First-principles data

According to r2SCAN, the Znᵢ⁰ defect in zinc polonide (ZnPo) (space group F-43m, cubic) (cell size N_atoms = 32) has a largest shift of a host atom of 0.087 Å. According to r2SCAN, the Oᵢ⁰ defect in Al1 Mo1 O6 Sr2 (space group Fm-3m, cubic) (cell size N_atoms = 40) has a largest shift of a host atom of 0.651 Å. At the r2SCAN level, the Hᵢ⁰ defect in Cu3 K1 Na2 P2 (space group R-3m, rhombohedral) (cell size N_atoms = 32) shows a largest shift of a host atom of 0.086 Å. At the r2SCAN level, a neutral H interstitial in TlSe-type KInS2 (space group I4/mcm) (32-atom cell) shows a largest shift of a host atom of 0.122 Å. According to r2SCAN, the Caᵢ⁰ defect in Ag1 Al4 Ca2 Ga3 (space group P-4m2, tetragonal) (cell size N_atoms = 30) has a largest shift of a host atom of 1.240 Å. At the r2SCAN level, a neutral H interstitial in Pb5SSe3Te (space group I4mm) (30-atom cell) shows a largest shift of a host atom of 0.286 Å. According to r2SCAN, a neutral H interstitial in La2Ir4AlSn3 (space group P-4m2) (30-atom cell) has a largest shift of a host atom of 0.118 Å. According to r2SCAN, the Cᵢ⁰ defect in Ga1 Si1 Sr1 (space group I4₁md, tetragonal) (cell size N_atoms = 30) has a largest shift of a host atom of 0.525 Å.